Calculated properties

compound; system; functional; average interatomic distance in the bonds that stretch [Å]; Cartesian force constant of the bonded pair projected onto the bond axis [eV/Å²]; H···O hydrogen-bond length [Å]
α-cristobalite SiO2(101) with 4.9 single silanols per nm²; "band of the O-H stretch of hydrogen-bonded OH bonded to Ge (the higher in wavenumber of 2 such; one mode per cell) at the reacting site before the step Ge-O-H* + HfCl4 → Ge-O-HfCl3* + HCl (earlier: GeCl4 binds at O-H and loses Cl as HCl, then H2O replaces the grafted group's Cl with OH, releasing HCl (three times)), 1.6 nm² cell"; r2SCAN+rVV10; 0.978; 42.7; 1.90